First-principles data

formula  space group  method  bulk elastic modulus [GPa]
ordered Zn0.5Hg0.5Se0.25Te0.75  Pmm2  DFT (LDA)  53
Ag2MnSiS3Se  Cm  MACE-MPA-0 (machine-learned potential)  53
PtCuAl2  Fm-3m  PET-OMAD-S (machine-learned potential)  152
lithium zinc bromide (Li2ZnBr4)  I-4  DFT-PBEsol  14
TaRhAl  Imma  MACE-MPA-0 (machine-learned potential)  224
ScTiCo4  F-43m  SevenNet-0 (machine-learned potential)  162
KTiF2BrCl  I4/mmm  SevenNet-0 (machine-learned potential)  40
Cd3Zn2Se4Te  Imm2  DFT-PBEsol  53
BaSr3Mg2P4  Cm  PET-OMAD-S (machine-learned potential)  42
ScCu2In3  P6/mmm  DFT-PBEsol  83
Rb4RhO4  C2/m  MACE-MPA-0 (machine-learned potential)  27
InAlO3  R-3  DFT-PBEsol  198